Calculated properties

HSE06 on r²SCAN geometries run on amorphous InGaZnO4 (cooled at 270 K/ps), In atom (bonded to 6 O at 2.07 to 2.45 Å), defect-free, quenched sample 1 (remark: such values missed their lab check, which had only other elements; a learned potential made the glass; the sign means little, as η is near 1) finished: quadrupole coupling C_Q of ¹¹⁵In = -200 MHz
LAK on r²SCAN geometries run on amorphous phase of In-Ga-Zn-O with 4:2:3 cation stoichiometry, In atom (bonded to 5 O; 3.67 Å from the defect) at interstitial H (charge -1; as a hydroxyl; nearest metals In at 2.4 Å, In at 2.5 Å, Ga at 2.9 Å, Ga at 2.9 Å and In at 3.1 Å) (remark: such values missed their lab check, which had only other elements; a learned potential made the glass; it may ionize in a larger cell; metals trap two of the electrons, and in HSE06 such forms are almost never as stable as charge +1; includes a lasting rearrangement of the glass) finished: quadrupole coupling C_Q of ¹¹⁵In = 114 MHz